DFT results

Q: What does r2SCAN+rVV10 give for AgBF5 in P4/n, #85?
A: The shear modulus is 14 GPa and the Young's modulus is 37 GPa.

Task: estimate the r2SCAN+rVV10 result for cadmium hydroxide chloride (Cd(OH)Cl) in P3m1, #156.
Answer: shear modulus 18 GPa and Young's modulus 47 GPa

Q: What does DFT-r2SCAN give for SnCuCa2GeAs in P6_3mc, #186?
A: The shear modulus is 38 GPa and the Young's modulus is 93 GPa.

Task: estimate the DFT-r2SCAN result for Ge2SiO6 in P4_2/mnm, #136.
Answer: shear modulus 171 GPa and Young's modulus 423 GPa

Q: What does DFT-r2SCAN give for Fe3Co4 in I4/mmm?
A: The shear modulus is 123 GPa and the Young's modulus is 306 GPa.

Task: estimate the DFT-r2SCAN result for MoMnKO4F in C2/c, #15.
Answer: shear modulus 19 GPa and Young's modulus 51 GPa

Task: estimate the r2SCAN+U result for VTiSiO5 in C2/c, #15.
Answer: shear modulus 101 GPa and Young's modulus 256 GPa

Q: What does DFT-r2SCAN give for AlFeMgTe4 in P3m1, #156?
A: The shear modulus is 10 GPa and the Young's modulus is 26 GPa.